Simulation summary

According to r²SCAN, La4AuSn8 (Pmm2, no. 25) has an EFG tensor eigenvalue Vzz for Au of 2.30 ×10²¹ V/m², an Au quadrupolar asymmetry parameter ηQ of 0.03, an abs(CQ) for Au of 30.4 MHz and a maximum gold nuclear quadrupole resonance (NQR) frequency of 15.2 MHz.

At the r²SCAN level, the 197Au Mössbauer spectrum of LaAu2Al5 (Immm) shows a quadrupole splitting ΔEQ of Au of -0.13 mm/s, an EFG tensor eigenvalue Vzz for Au of -1.20 ×10²¹ V/m² and an Au quadrupolar asymmetry parameter ηQ of 0.44.

According to r2SCAN with HSE06 band edges, a tungsten vacancy (VW) in Ca3WO6 (R-3, no. 148) (3a (0, 0, 0), allowed μi giving the lowest defect ΔHf) has a ΔEf(q = -2) with the Fermi energy at the VBM of 13.21 eV and a ΔEf(q = -4) with the Fermi energy at the VBM of 19.34 eV.

According to r²SCAN, Ti3VC4 (Cmmm, no. 65) has a Ti RMS displacement per axis at 0 K of 0.036 angstrom, a V RMS displacement per axis at 0 K of 0.039 angstrom and a C RMS displacement per axis at 0 K of 0.050 angstrom.

According to r²SCAN, Hg3OCl4 (P213, no. 198) has an EFG tensor eigenvalue Vzz for Hg of -52.4 ×10²¹ V/m², a Hg quadrupolar asymmetry parameter ηQ of 0.14, an abs(CQ) for Hg of 491 MHz and a maximum mercury nuclear quadrupole resonance (NQR) frequency of 246 MHz.

According to r²SCAN, VS2 (P63mc, no. 186) has a Curie point of 392 K, a spin-wave stiffness coefficient of 715 meV Å² and an exchange constant A of 5.4 pJ/m.

According to r²SCAN, UNiRuPt (Pmmm) has an EFG tensor eigenvalue Vzz for Pt of -17.2 ×10²¹ V/m² and a Pt quadrupolar asymmetry parameter ηQ of 0.23.

According to r2SCAN with HSE06 band edges, tantalum-site tungsten (WTa) in double perovskite Sr2ScTaO6 (P21/c, no. 14) (remark: further charges may be stable) has a zero-phonon line for hole capture in charge state 0 of 4.06 eV, a Franck–Condon relaxation energy on hole trapping by the 0 charge state of 0.97 eV, a mean phonon energy Eph for capture of a hole by the 0 charge state of 86 meV, a PL peak position for radiative hole capture by the 0 charge state of 3.09 eV and a luminescence band width at 300 K for capture of a hole by the defect with charge 0 of 0.70 eV.

At the r²SCAN level, CeNi2Sn2 (I4/mmm) shows a CIE b* of -2 and a chroma (C*ab) of 5.

According to r²SCAN, the 193Ir Mössbauer spectrum of HfCoIrZn (F-43m) has a quadrupole splitting ΔEQ of Ir of -0.30 mm/s, an EFG tensor eigenvalue Vzz for Ir of -1.94 ×10²¹ V/m² and an Ir quadrupolar asymmetry parameter ηQ of 0.00.

At the r²SCAN level, YRhIrGa2 (I-4m2) shows an EFG tensor eigenvalue Vzz for Ir of 11.0 ×10²¹ V/m² and an Ir quadrupolar asymmetry parameter ηQ of 0.00.

According to HSE, indium-site sodium (NaIn) in zinc-blende InP (F-43m, no. 216) (remark: further charges may be stable) has a (−1/−2) defect level above the top of the valence band of 0.55 eV and a (−1/−2) defect level below the bottom of the conduction band of 0.87 eV.

At the r²SCAN level, Ba2Mg6RhZn (R-3m, no. 166) shows an abs(CQ) for Mg of 11.8 MHz, a maximum magnesium nuclear quadrupole resonance (NQR) frequency of 3.52 MHz, an EFG tensor eigenvalue Vzz for Rh of -5.96 ×10²¹ V/m², a Rh quadrupolar asymmetry parameter ηQ of 0.00, an EFG tensor eigenvalue Vzz for Zn of 0.97 ×10²¹ V/m² and a Zn quadrupolar asymmetry parameter ηQ of 0.00.

At the r2SCAN + spin-orbit coupling level, Y3Fe2Ni7 (R-3m, no. 166) shows a magnetocrystalline anisotropy constant of -0.62 MJ/m³ and a MCA energy of -0.34 meV per magnetic atom.

According to r²SCAN, TiTa2O6 (P-1, no. 2) has a distance between the nearest tantalum and oxygen atoms of 1.91 angstrom and a distance between the nearest titanium and oxygen atoms of 1.92 angstrom.

At the r²SCAN level, the 193Ir Mössbauer spectrum of CoIrSb6 (C2/m, no. 12) shows a quadrupole splitting ΔEQ of Ir of -0.69 mm/s, an EFG tensor eigenvalue Vzz for Ir of -4.34 ×10²¹ V/m² and an Ir quadrupolar asymmetry parameter ηQ of 0.45.